r2SCAN run on TiNbCN [I41md], (110) surface, 7.7 Å film finished: mean distance to the nearest neighbour = 2.060 Å, distance between the film's outermost nuclei = 6.234 Å, shortest distance between two atoms = 2.004 Å
HSE06 run on Ti2Rh9Zn [P4/mmm], neutral Rh-on-Ti antisite, 48-atom cell, from the pure elements (remark: doubtful: it includes the strain energy of another functional's geometry) finished: formation energy = 3.10 eV
HISS run on InGa₂AlP₄ [#156], (112̄0)-oriented surface, 5.9 Å thick film (remark: doubtful: it includes the strain energy of another functional's geometry) finished: surface energy = 0.86 J/m2
PBEsol run on Sc₃Ga [#194], (0001)-oriented surface, 9.8 Å thick film finished: work function = 3.75 eV
HSE06 run on Ca₃PdAl₃Ge₂ [#189], (101̄0)-oriented surface, 12.0 Å thick film (remark: doubtful: it includes the strain energy of another functional's geometry) finished: surface energy = 1.07 J/m2
LDA run on Pt₄CuAl₃ [#69] finished: calculated band gap = 0.00 eV
OFR2 run on Ga₃P₂As [#12] finished: calculated band gap = 0.65 eV
r2SCAN run on δ′-NbN [P63/mmc], Sn substituting for Nb, 1 in 18 finished: density of states within about 0.4 eV of the Fermi level = 0.232 states/eV per atom
LDA run on In5Al3As4Sb4 [R3m], Te substituting for Sb (site 4 of 4), 1 in 12 (remark: doubtful: it includes the strain energy of another functional's geometry) finished: substitution energy = 0.26 eV
HSE06 run on RhSn₂ [#140], (101)-oriented surface, 4.2 Å thick film finished: density of states within about 0.2 eV of the Fermi level = 0.499 states/eV per atom
PBEsol run on CdZn₄Se₄Te [#160], (112̄0)-oriented surface, 8.2 Å thick film finished: ionization energy = 5.50 eV
PBEsol+D3 run on GaAl₂P₂As [#8], neutral Cuᵢ center, 36-atom cell, μi = μi(pure element) (remark: doubtful: it includes the strain energy of another functional's geometry) finished: formation energy = 1.98 eV
r2SCAN run on Zr₅Sb₃As [#193], Bi_Sb center, site fraction 1/12 finished: density of states within about 0.4 eV of the Fermi level = 0.533 states/eV per atom
PET-OMat-S (machine-learned potential) run on Re6Fe6Al3Ga [Fmm2] finished: formation energy = 0.02 eV/atom
r2SCAN run on Hf₆IrSb₂ [#157], neutral V_Hf center (13-fold site), 27-atom cell, μi = μi(pure element) finished: formation energy = 2.52 eV
LDA run on TiMo₂ [#139], (110)-oriented surface, 8.8 Å thick film finished: density of states within about 0.2 eV of the Fermi level = 0.935 states/eV per atom
PBEsol run on RhAsTe [#29], (010)-oriented surface, 12.3 Å thick film finished: ionization energy = 4.93 eV
TM run on Ni₂Zr₂Ge₃ [#11] finished: density of states within about 0.4 eV of the Fermi level = 0.485 states/eV per atom
HSE06+D3(BJ) run on Nb₂Te [#129], free-standing 2D crystal, 1L finished: work function = 3.84 eV
TASK run on GdP5 [P21/m], (001) surface, 15.5 Å film (remark: doubtful: the cells may differ in a second way, such as a distortion that only some of them made, so their differences needn't come from the stated change) finished: net magnetic moment = 1.17 μB/atom
MS-B86bl run on CoPd₃ [#166], (112̄0)-oriented surface, 8.1 Å thick film finished: density of states within about 0.2 eV of the Fermi level = 1.034 states/eV per atom, spin polarisation near the Fermi level = -45.89 %, largest spin moment on one atom = 2.180 μB
r²SCAN+D3(BJ)-ATM run on Ti6N5 [C2/m], (110) surface, 8.5 Å film finished: surface energy = 2.95 J/m2
HSE06 run on Ba₂ZnSn [#11], (010)-oriented surface, 12.0 Å thick film finished: electron affinity = 2.45 eV
HSE06 run on MgPb₆S₇ [#2], P_S center (site 4 of 4), site fraction 1/14 finished: calculated widest gap near the Fermi level = 0.957 eV, calculated gap between filled and empty levels = 0.000 eV
HSE06 run on K₂CdGeSe₄ [#121], (001)-oriented surface, 13.6 Å thick film finished: calculated band gap = 0.64 eV
r²SCAN+SOC run on SrLaRu₂Si₂ [#99] finished: density of states within about 0.4 eV of the Fermi level = 0.589 states/eV per atom
BEEF-vdW run on TiTaSb [#139], (001)-oriented surface, 7.1 Å thick film finished: density of states within about 0.2 eV of the Fermi level = 0.737 states/eV per atom
r²SCAN+rVV10 run on Ba3Ti2MnO9 [P-3m1], neutral O vacancy (next to 1 Mn and 1 Ti), 30-atom cell, from the pure elements (remark: doubtful: it includes the strain energy of another functional's geometry) finished: formation energy = 3.34 eV
r2SCAN run on Sr₂VNbO₆ [#12], Lu_Sr center, site fraction 1/6 finished: density of states within about 0.4 eV of the Fermi level = 0.182 states/eV per atom, spin polarisation near the Fermi level = 94.65 %, net spin moment of the cell = 7 μB, largest spin moment on one atom = 1.864 μB
rVV10 run on Mo₄SSe₅Te₂ [#1], neutral S_Mo center (site 1 of 4), 24 atoms/cell (remark: doubtful: it relaxed to a cell whose proportions differ from the given one's by over 8%) finished: calculated gap between filled and empty levels = 0.078 eV
vdW-DF3-opt1 run on ZrTe₂ (zirconium(IV) telluride) [#12], (010)-oriented surface, 3.9 Å thick film finished: ionization energy = 5.11 eV
PBEsol run on NbW₂Mo₅ [#139], neutral V_W center, 32-atom cell, μi = μi(pure element) finished: formation energy = 3.94 eV